DFT results

We ran GGA-PBEsol on F substituting for O in Mg2ZrO4 (I41/amd) (1 in 16) and found that its total spin moment ms of the cell is 1 Bohr magnetons and its largest on-site spin moment is 0.201 Bohr magnetons.
We ran HLE17 on Ti substituting for Y in YLuO3 (R-3) (1 in 6) and found that its total spin moment ms of the cell is 1 Bohr magnetons and its largest on-site spin moment is 0.921 Bohr magnetons.
We ran GGA-PBEsol on Ti substituting for V in K2H2VOF5 (C2/c) (1 in 4) (remark: doubtful: the moment doesn't fit the electron count, so bands are partly filled on this k-mesh) and found that its total spin moment ms of the cell is 5.798 Bohr magnetons and its largest on-site spin moment is 1.683 Bohr magnetons.
We ran r2SCAN+D3(BJ) on a neutral missing O atom in trigonal SrRuAlO₆ (P312, trigonal) (27-atom cell) and found that its total spin moment ms of the cell is 5 Bohr magnetons and its largest on-site spin moment is 0.951 Bohr magnetons.
We ran PBEsol+D3(BJ) on a neutral missing Ga atom (site 2 of 2) in monoclinic InGa₃Al₂N₆ (P2, monoclinic) (24-atom cell) and found that its total spin moment ms of the cell is 3 Bohr magnetons and its largest on-site spin moment is 0.254 Bohr magnetons.
We ran r²SCAN on Sb incorporated on the Mg sublattice in tetragonal MgZn₂WN₄ (I4̄2m, tetragonal) (1 in 5) and found that its total spin moment ms of the cell is 1 Bohr magnetons and its largest on-site spin moment is 0.168 Bohr magnetons.
When a neutral missing Mn atom in tetragonal Cs₃MnH₅ (I4/mcm, tetragonal) (36-atom cell) is calculated with PBEsol+SOC, the total spin moment ms of the cell is 13.01 Bohr magnetons, the largest on-site spin moment is 4.095 Bohr magnetons and the maximum absolute site-resolved orbital moment m_orb is 0.013 Bohr magnetons.
We ran SCAN+rVV10 on Cd incorporated on the Ga sublattice in monoclinic ordered Sc₀.₅Ga₀.₂₅Al₀.₂₅N (Pm, monoclinic) (1 in 4) and found that its total spin moment ms of the cell is 1 Bohr magnetons and its largest on-site spin moment is 0.431 Bohr magnetons.
When Sr incorporated on the Rb sublattice (6-fold site) in cubic Rb₃RhH₆ (Fm3̄m, cubic) (1 in 12) is calculated with HSE (remark: doubtful), the total spin moment ms of the cell is 0.000 Bohr magnetons and the largest on-site spin moment is 0.000 Bohr magnetons.
When a neutral Cd-on-Ni antisite in Rb2CdNiF6 (Fm-3m) (40-atom cell) is calculated with MS-B86bl (remark: not the ground state), the total spin moment ms of the cell is 5.999 Bohr magnetons and the largest on-site spin moment is 1.741 Bohr magnetons.
When Fe incorporated on the Si sublattice in alpha-cristobalite silica (P4₁2₁2, tetragonal) (25% Fe) is calculated with LAK, the total spin moment ms of the cell is 4 Bohr magnetons and the largest on-site spin moment is 3.360 Bohr magnetons.
We ran r²SCAN on Bi substituting for S in SrLa2S2F4 (I4/mmm) (1 in 8) and found that its total spin moment ms of the cell is 1 Bohr magnetons and its largest on-site spin moment is 0.436 Bohr magnetons.
We ran r²SCAN on Sn incorporated on the P sublattice in hexagonal KZnP (P6₃/mmc, hexagonal) (1 in 8) (remark: doubtful: the moment doesn't fit the electron count, so bands are partly filled on this k-mesh) and found that its total spin moment ms of the cell is 0.556 Bohr magnetons and its largest on-site spin moment is 0.099 Bohr magnetons.
When Fe incorporated on the Ir sublattice in rhombohedral Sr₃CoIrO₆ (R3̄c, rhombohedral) (1 in 4) is calculated with HSE12, the total spin moment ms of the cell is 17 Bohr magnetons and the largest on-site spin moment is 3.112 Bohr magnetons.
When a neutral In-on-As antisite defect (next to 1 Ga and 3 In) in rhombohedral In₃Ga₄P₄As₃ (R3m, rhombohedral) (42-atom cell) is calculated with GGA-PBEsol (remark: doubtful: it relaxed to a cell whose proportions differ from the given one's by over 8%), the total spin moment ms of the cell is 0.444 Bohr magnetons and the largest on-site spin moment is 0.047 Bohr magnetons.
When a neutral Sb vacancy (site 3 of 5) in Ga4Al6P5Sb5 (P1) (40-atom cell) is calculated with r²SCAN (remark: doubtful), the total spin moment ms of the cell is 0.111 Bohr magnetons and the largest on-site spin moment is 0.027 Bohr magnetons.
When a neutral Sc vacancy in ScVCr2O6 (R3) (40-atom cell) is calculated with r2SCAN+rVV10, the total spin moment ms of the cell is 19 Bohr magnetons and the largest on-site spin moment is 2.556 Bohr magnetons.
When C incorporated on the N sublattice (next to 6 Sc) in cubic ordered Sc₀.₇₅In₀.₂₅N (Pm3̄m, cubic) (6.25% C) is calculated with r²SCAN (remark: doubtful), the total spin moment ms of the cell is 0.412 Bohr magnetons and the largest on-site spin moment is 0.071 Bohr magnetons.
We ran TM on a neutral Zn vacancy (site 1 of 4) in Hg2Zn4S3Se3 (P1) (24-atom cell) (remark: doubtful: the moment doesn't fit the electron count, so bands are partly filled on this k-mesh) and found that its total spin moment ms of the cell is 0.903 Bohr magnetons and its largest on-site spin moment is 0.120 Bohr magnetons.
When Ni substituting for Cr in Rb2CrH5 (P4/mmm) (1 in 4) is calculated with r²SCAN (remark: not the ground state), the total spin moment ms of the cell is 10 Bohr magnetons and the largest on-site spin moment is 2.507 Bohr magnetons.
When Ti incorporated on the Ca sublattice in K2NiF4-type dicalcium silicate (1 in 10) is calculated with r²SCAN, the total spin moment ms of the cell is 2 Bohr magnetons and the largest on-site spin moment is 1.444 Bohr magnetons.
We ran r2SCAN+rVV10 on vanadium incorporated on the In sublattice in rhombohedral IGZO (R3m, rhombohedral) (1 in 4) and found that its total spin moment ms of the cell is 2 Bohr magnetons and its largest on-site spin moment is 1.681 Bohr magnetons.
We ran r²SCAN on Au incorporated on the Si sublattice in zinc-blende Si₀.₅Ge₀.₅ (12.5% Au) (remark: doubtful) and found that its total spin moment ms of the cell is 0.282 Bohr magnetons and its largest on-site spin moment is 0.039 Bohr magnetons.
We ran WC on a neutral Ge-on-As antisite in Cs2GeAs2 (Ibam) (30-atom cell) and found that its total spin moment ms of the cell is 1 Bohr magnetons and its largest on-site spin moment is 0.579 Bohr magnetons.
We ran vdW-DF2 on In substituting for Ru in SrRu2O6 (P-31m) (16.7% In) (remark: doubtful: the moment doesn't fit the electron count, so bands are partly filled on this k-mesh) and found that its total spin moment ms of the cell is 0.818 Bohr magnetons and its largest on-site spin moment is 0.200 Bohr magnetons.
When Mn incorporated on the Hf sublattice in cubic hafnium(IV) nitride (4.17% Mn) is calculated with GGA-PBEsol (remark: doubtful: the moment doesn't fit the electron count, so bands are partly filled on this k-mesh), the total spin moment ms of the cell is 3.222 Bohr magnetons and the largest on-site spin moment is 2.866 Bohr magnetons.
When a neutral Hf-on-Pb antisite defect in monoclinic Tl₂PbHfS₄ (C2/c, monoclinic) (32-atom cell) is calculated with GGA-PBEsol (remark: doubtful: the moment doesn't fit the electron count, so bands are partly filled on this k-mesh), the total spin moment ms of the cell is 0.549 Bohr magnetons and the largest on-site spin moment is 0.135 Bohr magnetons.
We ran vdW-DF on B substituting for Se in beta-GaSe (P63/mmc) (1 in 16) (remark: doubtful: the moment doesn't fit the electron count, so bands are partly filled on this k-mesh) and found that its total spin moment ms of the cell is 0.746 Bohr magnetons and its largest on-site spin moment is 0.105 Bohr magnetons.
When a neutral As-on-I antisite defect in trigonal TlMnAsI₆ (P312, trigonal) (27-atom cell) is calculated with vdW-DF2, the total spin moment ms of the cell is 13 Bohr magnetons and the largest on-site spin moment is 4.230 Bohr magnetons.
When Ni substituting for Zn in Zn2SiO4 (I-42d) (1 in 8) is calculated with GGA-PBEsol, the total spin moment ms of the cell is 2 Bohr magnetons and the largest on-site spin moment is 1.530 Bohr magnetons.
When Cl incorporated on the O sublattice (next to 1 Mg and 2 Ni) in monoclinic Mg₂Ni₃O₈ (C2/m, monoclinic) (1 in 16) is calculated with r2SCAN+rVV10, the total spin moment ms of the cell is 1 Bohr magnetons and the largest on-site spin moment is 0.442 Bohr magnetons.
When Re substituting for Mn in Sr3Mn2O7 (I4/mmm) (1 in 8) is calculated with r2SCAN+rVV10 (remark: not the ground state), the total spin moment ms of the cell is 22 Bohr magnetons and the largest on-site spin moment is 2.919 Bohr magnetons.